With DFT-r2SCAN, we obtain for Na3PmEr2S6 (C2/m) an electron effective mass along the a axis of 0.49 m_0, an effective electron mass in the b direction of 0.50 m_0 and an electron effective mass perpendicular to the ab plane of 0.72 m_0.
Calculations on Eu(H$_{2}$SO$_{4}$)$_{2}$(HSO$_{4}$)$_{2}$ (#2) with r2SCAN+rVV10 yield an effective electron mass at 15° to the b* axis of 0.54 m_0, an electron effective mass at 30° from the normal to the bc plane of 0.59 m_0 and an electron effective mass along a direction 13° from [001] of 0.60 m_0.